First-principles data

[DFT-HSE06] H_O in low-density a-InGaZnO4 (5.24 g/cm³), mean over 5 sites with 2 Ga and 1 Zn nearby (remark: a learned potential made the glass; not checked against measurements): lowest saddle-point energy relative to the metal-bound H state for a single hop to a hydroxyl, q = +1 = 1.53 eV
[scalar-relativistic MP2] an isolated pair of neutral Si and Cs atoms, lowest electronic state found, relative to the separate atoms (remark: not checked against measurements): interatomic potential energy U(r) at r = 2.2 Å = 1.652 eV, interatomic potential energy U(r) at r = 2.4 Å = 0.536 eV, interatomic potential energy U(r) at r = 2.6 Å = -0.590 eV, interatomic potential energy U(r) at r = 2.8 Å = -1.236 eV
[rev-vdW-DF2] Al(C2H5)3 adsorbed at the Al-terminated γ-TiAl(110) surface (remark: this method missed its lab check on binding energies; some starts fell apart, so it may be short-lived): adsorption free energy in the harmonic approximation at 200 °C and 10 Pa = 0.32 eV, adsorption free energy in the harmonic approximation at 300 °C and 10 Pa = 0.62 eV, adsorption free energy in the harmonic approximation at 400 °C and 10 Pa = 0.92 eV
[DFT-r2SCAN] wurtzite AlN [P63mc], Ti on Al's site: shortest Ti–N bond length, q = +1 = 1.92 Å, magnitude of the Ti displacement from its lattice site for defect charge +1 = 0.04 Å, shortest Ti–N bond length, q = 0 = 1.96 Å, magnitude of the Ti displacement from its lattice site for defect charge 0 = 0.12 Å, shortest Ti–N bond length, q = -1 = 2.07 Å, magnitude of the Ti displacement from its lattice site for defect charge -1 = 0.26 Å
[detailed balance with unit sticking on rev-vdW-DF2] AlHF2 adsorbed on the Al-terminated RuAl(100) surface (remark: this method missed its lab check on binding energies): log10 of the desorption rate constant in s⁻¹ at 200 °C = -7.5, log10 of the desorption rate constant in s⁻¹ at 300 °C = -3.1, log10 of the desorption rate constant in s⁻¹ at 400 °C = -0.1
[rev-vdW-DF2] reaction CH* → C* + H* on Si-terminated TiSi(210) (axes b < c < a) (remark: not checked against measurements; the surface itself rearranges): ΔE_rxn (species adsorbed separately) = 0.73 eV
[transition-state theory on rev-vdW-DF2//r²SCAN+rVV10] bare Ru(0001), (1-ethyl-1,4-cyclohexadiene)(ethylbenzene)ruthenium adsorbed on a full inhibitor layer of butylphosphonic acid (bound by BuPO3H2 → PC4H10O3* + ½ H2; 5.7 per nm²), 1.57 nm² cell (remark: not checked against measurements; crowded by its periodic images; the reference layer relaxed to a lower form; with estimated vibrations): log10(k_des/s⁻¹) for molecular desorption at 150 °C = 12.2
[transition-state theory on rev-vdW-DF2//r²SCAN+rVV10 (no better than guessing on published processes)] bare tungsten(110) versus amorphous SiO2, OH coverage 4.1 nm⁻², initial uptake of (cyclopentadienyl)trimethoxohafnium after the inhibitor aniline (100 Pa; a layer with a one-molecule gap in each cell wherever it stays), gas-phase precursor at a pressure of 10 Pa (remark: this method missed its lab check on sticking probabilities; first steps on ideal surfaces, not a film's selectivity; one patch of a glass that a learned potential made; the slab has a lower form; this approach missed its lab check on selectivity; uptake on W(110) may be too high): log10 of the W(110)/SiO2 uptake rate ratio at 150 °C = 0.0, log10 of the W(110)/SiO2 uptake rate ratio at 250 °C = 0.3, log10 of the W(110)/SiO2 uptake rate ratio at 350 °C = 1.6
[rev-vdW-DF2 on r²SCAN+rVV10 geometries] borosilicate glass with four B to 15 Si (modelled as Si30B8O72), reaction B-O + HF → B-F + H-O of one molecule with one B-O bond, at one 1.38 Å bond picked for a low product, with the attacked B bonded to 3 O, and the leaving O to 2 B at an angle of 130° to the bond (remark: the same calculation in r2SCAN+rVV10 missed its lab check on reaction energies; the glass is a bond-switching model): reaction energy relative to the gas-phase molecule and the pristine glass (negative = exothermic) = -0.93 eV
[CCSD(T)//ωB97X-D3(BJ)] gaseous Me2SO, name: dimethyl sulfoxide: vertical ionization energy = 9.12 eV, adiabatic ionization potential = 8.83 eV
[r²SCAN+rVV10] anatase TiO2 with 3 Sn for Ti in 8 formula units, one quasi-random cell, stress-free, space group P2 (remark: not checked against measurements): effective coordination number (ECoN) of Ti = 5.9, largest deviation of Ti from its ideal lattice site = 0.07 Å, largest deviation of O from its ideal lattice site = 0.11 Å
[r²SCAN+rVV10//rev-vdW-DF2] SiCl2OCH(CH3)2(ads) on Si-terminated TiSi2(111), C54 phase (remark: the same calculation in rev-vdW-DF2 missed its lab check): formation energy referenced to gas-phase CH4, H2O, SiH4, HCl and H2 = -1.41 eV
[rev-vdW-DF2] orthorhombic Ni2Si (011) surface [Pnma, orthorhombic], outer planes as cut: Ni2/Ni2/Si2/Si2 at depths of 0.0/0.9/1.0/1.9 Å, axes: 5.0 × 3.7 × 7.0 Å (remark: not checked against measurements): WF = 4.8 eV [measured: Ni2Si (Pnma): work function 4.9 eV]
[r²SCAN+rVV10//rev-vdW-DF2] elementary step CH3N(CH3)CH2C(CH3)O* + O* → CH3N(CH3)CH2C(CH2)O* + OH* on Cu(111) (remark: the same calculation in rev-vdW-DF2 missed its lab check; a lower minimum lies just before the saddle): activation barrier with respect to the separately adsorbed reactants = 0.11 eV
[r²SCAN+rVV10] otherwise H-passivated Si(110) surface, reaction NH3(g) → NH2* + H* (dissociative adsorption) at two top atoms that surface each other across a trough (bare Si and bare Si), lateral cell area of 1.25 nm² (remark: this method missed its lab check on barriers): E_a from the adsorbed state = 0.18 eV, saddle-point energy relative to the separated reactants = -1.43 eV, barrier for the reverse reaction = 1.05 eV
[ωB97M-V/C-PCM//B3LYP-D4 with no outer waters] formation of [Cu(C3H3N2)2]⁻ from [Cu(C3H4N2)(OH)] and C3H3N2⁻ in aqueous solution with release of H2O, ligand, in any protonation state: pyrazole (remark: the same calculation in ωB97M-V/SMD missed its lab check): log K for binding at 25 °C = 10.7
[ωB97M-V with measured sublimation enthalpies and rev-vdW-DF2's formation energy of the solid] reaction Co(acac)2(g) + 2 SiH3Cl(g) → CoSi2(s) + 2 CH3CCH(g) + 2 HCHO(g) + 2 CO(g) + 3 H2(g) + 2 HCl(g), acac: acetylacetonate (remark: this method missed its lab check): ΔH(298 K) of reaction = 7.14 eV
[r²SCAN with HSE06 band edges] HfO2 [Pca21], interstitial C (remark: a lower state may be missing): most positive thermodynamically stable charge state = 4 e, lowest stable defect charge state = -2 e
[DFT-r2SCAN] amorphous indium gallium zinc oxide with an atomic ratio of In:Ga:Zn = 5:1:3, Zn atom (bonded to 4 O; 3.25 Å from the defect) at an O vacancy holding two H (charge +2; as one H on metal and a hydroxyl; the missing O was bonded to 2 In and 1 Zn; nearest metals In at 2.0 Å, In at 2.1 Å, Zn at 2.3 Å, In at 3.2 Å and Zn at 3.3 Å) (remark: such values missed their lab check; a learned potential made the glass): QCC C_Q for Zn-67 = -17.8 MHz, asymmetry η_Q of the quadrupole coupling tensor = 0.57
[optB88-vdW//r²SCAN+rVV10] amorphous WO3 with 4.1 OH per nm² (a model of tungsten's native oxide), carrying the product of O-H* + MoO2Cl2 → O-MoO2Cl* + HCl, H2 adsorbed, slab cell with a surface area of 1.46 nm² (remark: not checked against measurements; one patch of a glass that a learned potential made; the precursor's own reaction is doubtful): molecular adsorption energy (negative if bound) = -0.05 eV
[DD-r²SCAN] bixbyite In2O3 [Ia-3, cubic], S_{O} center, M_tot = 0 μ_B at q = +2, M_tot = 1 μ_B at q = +1 (remark: a lower electronic state was found; one charge is never the lowest (negative U); such values missed their lab check): Franck–Condon relaxation energy in charge state +2 after a vertical transition from charge state +1 = 2.51 eV, Huang–Rhys factor in charge state +2, starting from the geometry of charge state +1 = 53, ħω_eff, charge state q = +2, along the +2/+1 configuration coordinate = 46 meV, ħω_eff, charge state q = +1, along the +2/+1 configuration coordinate = 25 meV
[PBE0-D3(BJ)//ωB97X-D3(BJ)] gas-phase dissociative ionization e⁻ + InCl2(NEt2) → InCl(NEt2)⁺ + Cl + 2 e⁻ (remark: not checked against measurements): E_th (thermochemical, 0 K) = 10.51 eV
[r²SCAN+rVV10] slab model of the orthorhombic Pbcn ZrO2 (111) surface (free-standing, 5 cation layers), 4 adsorbed H2O per face per 48 Å² surface unit cell, indices based on a 5.0 × 5.6 × 5.2 Å unit cell (remark: not checked against measurements; the Pbcn crystal isn't quite a minimum): mean bond distance from surface OH to its 2 neighbouring cations = 2.18 Å, ⟨q_Bader⟩ of μ_2-OH at the surface = -0.70 e, mean Bader charge on H2O at the surface with no bonds to cations = -0.01 e, mean surface M–(μ_1-H2O) distance = 2.32 Å, average Bader charge per surface H2O with 1 cation neighbor = 0.01 e
[harmonic transition-state theory on optB88-vdW//rev-vdW-DF2] reaction Rh(acac)3* → Rh(acac)2* + acac* on Rh(111) precovered with 2.5 CH3 per nm², 1.57 nm² cell, acac: acetylacetonate (remark: the same calculation in rev-vdW-DF2 missed its lab check on clean surfaces' barriers; the layer rearranges into a higher form than its reference, and a lower one may exist; the search may have missed a lower arrangement of the layer; any barrier to entering the layer is left out; DFT didn't follow the whole path; the saddle is mainly another motion than the bond's breaking; may be too fast, as any rise to the separated fragments isn't counted): log10 of the probability of reaction per impinging gas molecule at 300 °C, provided the layer does not block it = 0.0
[rev-vdW-DF2//r²SCAN+rVV10] amorphous Al2O3 surface with an F coverage of 7.2 nm⁻², ligand transfer F* + AlCl(CH3)2 → CH3* + AlFCl(CH3), which hands CH3 to a top Al atom (originally bonded to 2 O and 2 F), A = 1.11 nm² per surface cell (remark: r2SCAN+rVV10 missed its lab check on barriers; a higher saddle may lie on the way; one patch of a glass that a learned potential made; the surface is metastable, as it has a lower form): E_a from the adsorbed state = 0.94 eV, transition-state energy vs. reactants at infinite separation = -0.77 eV, transition-state energy relative to the adsorbed products = 0.47 eV, largest cumulative energy rise from any state to a later one on the reaction and desorption pathway = 1.56 eV
[r²SCAN+rVV10] low-cristobalite SiO2(101) carrying 4.9 single (Q³) SiOH groups per 100 Å², reaction O-SiH2(NEt2)* + NH2 → O-SiH2(NEtCHMe)* + NH3 (hydrogen abstraction by a radical; following O-H* + SiH2(NEt2)2 → O-SiH2(NEt2)* + HNEt2; the grafted Si is bonded to one O of the surface), lateral cell size 1.63 nm² (remark: not checked against measurements; no other adsorption site was searched): reactant adsorption energy (negative if bound) = -0.15 eV
[r²SCAN+rVV10] zinc-blende GaSb [F-43m], Si on Sb's site: Bader charge on Si for defect charge state q = -1 = -0.19 e
[HSE06 (relaxed in HSE06)] N-for-O substitution in amorphous In-Ga oxide with 2 In to every 1 Ga, O site, originally CN = 3 with r(O–Ga) = 1.86, 1.94 Å and r(O–In) = 2.26 Å (remark: a learned potential made the glass; not checked against measurements, and a related check on crystals missed; one site in one model): effective correlation energy U = -0.90 eV
[DFT-r2SCAN] amorphous In-Zn oxide (In:Zn = 1:1), In atom (bonded to 6 O; 2.73 Å from the defect) at an O vacancy holding one H (charge -1; as H on metal; the missing O was bonded to 2 In and 1 Zn; nearest metals In at 1.6 Å, In at 1.8 Å, Zn at 2.3 Å, In at 3.2 Å and In at 3.3 Å) (remark: not checked against measurements; a learned potential made the glass; the structure isn't a minimum in HSE06; it may ionize in a larger cell; metals trap two of the electrons, and in HSE06 such forms are almost never as stable as charge +1; without the cell's charged background, about 0.2 eV higher per unit of positive charge; with the core hole its sign may differ): initial-state ΔBE(In 1s) vs. the In mean in the defect-free film = -0.49 eV, initial-state contribution to the In 1s binding energy shift, referenced to the same atom with no defect present = 0.14 eV
[r²SCAN+rVV10] one Al atom on free-standing monolayer 1T-HfS2 with two S vacancies, one in each face and as close as they can be, where it lands: Bader charge of Al = 0.55 e, r_min(Al–S) = 2.37 Å, r_min(Al–Hf) = 2.79 Å
[r²SCAN on HSE06 geometries] 4H-SiC, As_{Si}-V_{Si} complex, 4H polytype, charge -2, spin 1/2, on the quasi-cubic site of Si and the quasi-cubic site of Si, about C1 symmetry, nucleus: C with 4 Si at 1.87 to 1.91 Å, 2.92 Å from the atom with the most spin: site spin magnetisation (Voronoi-cell integration) = 0.032 electrons
[r²SCAN+rVV10] freestanding MgO thin film with (100) surfaces and 8 cation layers derived from the Fm-3m rocksalt structure, cell: 2×2, cell area: 35 Å², HF uptake: 2 per face per cell (remark: not checked against measurements): average bond distance in metal layer 1 counting inward from the surface (mean of top and bottom) = 2.074 Å, average bond distance in metal layer 2 counting inward from the surface (mean of top and bottom) = 2.088 Å, average bond distance in metal layer 3 counting inward from the surface (mean of top and bottom) = 2.095 Å, average bond distance in metal layer 4 counting inward from the surface (mean of top and bottom) = 2.094 Å